Within r2SCAN+rVV10, TaVO5 [P2/m] (on the lattice of TaNbO5) is found to have a calculated VBM–CBM gap of 0.3 eV. Within GGA-PBEsol, BiCuNb$_2$O$_6$ [Pmm2, no. 25] (remark: doubtful: the gap is so narrow that the bands may be inverted) is found to have an electron effective mass m* of 0.40 m₀. Within PBEsol+D3, LiNaOS [P3m1, no. 156] (at 5 GPa) is found to have an average volume per atom of 14 Å^3/atom. Co$_2$GeP [P-6m2, no. 187] was studied in GGA-PBEsol, where its theoretical density equals 7.469 g/cm3, its mean NN distance equals 2.296 angstrom, its lattice parameter a equals 3.379 angstrom, its c equals 4.979 angstrom and its average distance from the Ge site to its 6 nearest neighbors equals 2.354 angstrom.